Mo(110) (clean surface), Mo atom (bonded to 10 C, and to 3 Mo of the surface) of intact adsorbed Mo(C6H6)2, surface concentration Γ = 0.89 nm⁻² by PBEsol ΔSCF on r2SCAN+rVV10 geometries (remark: its lab check passed, but had no case like this; partly dissociated, with a bond stretched by over 18%; at best metastable, as a reacted form is lower; less sure for a transition metal in a compound) → Mo 3d5/2 core-level binding energy relative to EF (calibrated against one experimental peak) 228.00 eV, ΔBE(Mo 3d5/2) vs. the substrate peak 0.11 eV